Calculated properties

DFT (r2SCAN) gives CoPd2Ge8 in P-1 a density ρ of 7.276 g/cm³, an average nearest-neighbour interatomic distance of 2.369 Å, a lattice parameter a of 4.791 Å, a cell parameter along the b axis of 5.906 Å, a lattice parameter c of 7.486 Å and a mean nearest-neighbour (NN) separation for germanium of 2.350 Å. DFT (r2SCAN) predicts that Sc4Si2C in Fmmm has a density ρ of 3.120 g/cm³, an average nearest-neighbour interatomic distance of 2.386 Å and an average distance from C to its 6 nearest neighbors of 2.216 Å.